bare GaAs(110) surface, neutral B atom on Ga's site, 1.35 nm² surface cell
functional: r2SCAN+rVV10
⟨d(B–host)⟩ for the bonds of B in the top atomic layer: 2.06 angstrom
mean B–host bond length d_avg at a site in the second atomic layer: 2.15 angstrom
average bond length between B in the third atomic layer and its host neighbors: 2.16 angstrom
⟨d(B–host)⟩, layer 4: 2.17 angstrom
average bond length between a B atom in the sixth atomic layer and its host neighbors: 2.17 angstrom